Task: estimate the DFT (r2SCAN) result for Ba1 Nb2 O6 Sr1 (Fm-3m, No. 225).
Answer: theoretical density 6.24 g/cm^3, decomposition energy (negative if stable) 6 meV atom⁻¹, cohesive energy (E_coh) 6.47 eV per atom and D(EF) 0.24 per eV per atom

Q: What does DFT (r2SCAN) give for Ca2Rh5B4 (Fmmm)?
A: The theoretical density is 7.08 g/cm^3, the decomposition energy (negative if stable) is 4 meV atom⁻¹, the cohesive energy (E_coh) is 5.80 eV per atom and the D(EF) is 0.38 per eV per atom.

Q: What does r²SCAN+rVV10 give for Bi1 Si1 Te3 (R-3, No. 148)?
A: The theoretical density is 6.10 g/cm^3 and the cohesive energy (E_coh) is 3.17 eV per atom.

Q: What does r²SCAN+rVV10 give for Cu1 Ge1 P1 S1 (R3m, No. 160)?
A: The theoretical density is 4.47 g/cm^3, the decomposition energy (negative if stable) is -13 meV atom⁻¹ and the cohesive energy (E_coh) is 4.00 eV per atom.

Q: What does DFT (r2SCAN) give for Ca1 O10 S3 (P21/c, No. 14)?
A: The theoretical density is 2.55 g/cm^3, the decomposition energy (negative if stable) is -19 meV atom⁻¹ and the cohesive energy (E_coh) is 4.52 eV per atom.

Task: estimate the DFT (r2SCAN) result for Sc5ZrN4 (C2/m).
Answer: theoretical density 4.38 g/cm^3, decomposition energy (negative if stable) 69 meV atom⁻¹, cohesive energy (E_coh) 6.19 eV per atom and D(EF) 0.39 per eV per atom

Q: What does DFT (r2SCAN) give for Al2 Cu3 Ti1 (P-3m1, No. 164)?
A: The theoretical density is 6.04 g/cm^3, the decomposition energy (negative if stable) is 55 meV atom⁻¹, the cohesive energy (E_coh) is 4.19 eV per atom and the D(EF) is 0.57 per eV per atom.

Q: What does r²SCAN+rVV10 give for Ga2 Mg3 Se6 (P1, No. 1)?
A: The theoretical density is 4.06 g/cm^3, the decomposition energy (negative if stable) is 42 meV atom⁻¹ and the cohesive energy (E_coh) is 3.60 eV per atom.

Task: estimate the DFT (r2SCAN) result for Al22 Mg7 O40 (Cm, No. 8).
Answer: theoretical density 3.60 g/cm^3, decomposition energy (negative if stable) 32 meV atom⁻¹ and cohesive energy (E_coh) 6.20 eV per atom

Experimentally, Pt2Si (I4/mmm) has a density of 16.268 g/cm³ (X-ray).
Q: What does r²SCAN+rVV10 give for α-diplatinum silicide?
A: The theoretical density is 15.13 g/cm^3, the decomposition energy (negative if stable) is -74 meV atom⁻¹, the cohesive energy (E_coh) is 6.44 eV per atom and the D(EF) is 0.23 per eV per atom.

Task: estimate the DFT (r2SCAN) result for Al28 Ca1 O42 (R-3, No. 148) (ISPIN = 1).
Answer: theoretical density 3.90 g/cm^3 and cohesive energy (E_coh) 6.23 eV per atom

Task: estimate the DFT (r2SCAN) result for CoCu3Ga6 (P3m1).
Answer: theoretical density 7.73 g/cm^3, decomposition energy (negative if stable) 19 meV atom⁻¹, cohesive energy (E_coh) 3.47 eV per atom and D(EF) 0.22 per eV per atom

Task: estimate the DFT (r2SCAN) result for Cd1 Mg2 S3 (Fdd2, No. 43).
Answer: theoretical density 3.03 g/cm^3, decomposition energy (negative if stable) 21 meV atom⁻¹ and cohesive energy (E_coh) 3.59 eV per atom

Q: What does DFT (r2SCAN) give for C5 Ta1 Ti4 (I4/m, No. 87)?
A: The theoretical density is 6.94 g/cm^3, the decomposition energy (negative if stable) is -1 meV atom⁻¹, the cohesive energy (E_coh) is 7.45 eV per atom and the D(EF) is 0.20 per eV per atom.

Q: What does r²SCAN+rVV10 give for pyrochlore Pb2Ta2O7 (Fd-3m)?
A: The theoretical density is 9.64 g/cm^3, the decomposition energy (negative if stable) is 63 meV atom⁻¹ and the cohesive energy (E_coh) is 6.36 eV per atom.

Experiment gives ZrPdSn (F-43m) a density of 8.32 g/cm³ (AgAsMg type, powder, X-ray density).
Q: What does DFT (r2SCAN) give for half-Heusler ZrPdSn?
A: The theoretical density is 8.18 g/cm^3, the decomposition energy (negative if stable) is -164 meV atom⁻¹ and the cohesive energy (E_coh) is 5.21 eV per atom.

Task: estimate the DFT (r2SCAN) result for ScReAl (Imma).
Answer: theoretical density 8.35 g/cm^3, decomposition energy (negative if stable) 18 meV atom⁻¹, cohesive energy (E_coh) 5.52 eV per atom and D(EF) 0.68 per eV per atom

Task: estimate the DFT (r2SCAN) result for Cu2 P1 Se4 (I-42m, No. 121).
Answer: theoretical density 4.99 g/cm^3, decomposition energy (negative if stable) -8 meV atom⁻¹, cohesive energy (E_coh) 3.22 eV per atom and D(EF) 0.97 per eV per atom

Task: estimate the r²SCAN+rVV10 result for Dy3 Se2 Sn1 (Immm, No. 71).
Answer: theoretical density 8.30 g/cm^3, decomposition energy (negative if stable) 0 meV atom⁻¹ and D(EF) 0.29 per eV per atom

Q: What does DFT (r2SCAN) give for Cd3(BO3)2 (P-1)?
A: The theoretical density is 5.61 g/cm^3, the decomposition energy (negative if stable) is -6 meV atom⁻¹ and the cohesive energy (E_coh) is 4.88 eV per atom.

Task: estimate the DFT (r2SCAN) result for Ca1 O6 Sr1 Ti2 (Cmcm, No. 63).
Answer: theoretical density 4.59 g/cm^3, decomposition energy (negative if stable) 15 meV atom⁻¹ and cohesive energy (E_coh) 6.46 eV per atom

When CsPrZnTe3 (Cmcm) is measured, the density is 5.379 g/cm³ (orthorhombic, 153 K, calculated from X-ray cell).
Task: estimate the DFT (r2SCAN) result for CsPrZnTe3 (Cmcm).
Answer: theoretical density 5.12 g/cm^3 and decomposition energy (negative if stable) -5 meV atom⁻¹

Task: estimate the DFT (r2SCAN) result for KSrVO4 (Pnma).
Answer: theoretical density 3.72 g/cm^3, decomposition energy (negative if stable) -41 meV atom⁻¹ and cohesive energy (E_coh) 5.55 eV per atom

Q: What does r²SCAN+rVV10 give for Pt2 Sb3 Te1 (P-3m1, No. 164)?
A: The theoretical density is 10.21 g/cm^3, the decomposition energy (negative if stable) is 135 meV atom⁻¹, the cohesive energy (E_coh) is 4.22 eV per atom and the D(EF) is 0.46 per eV per atom.